1. SnTe3Th (P2_1/m): MACE-MPA-0 (machine-learned potential) min. optical phonon freq. at Γ (imag. as negative) 36.62 1/cm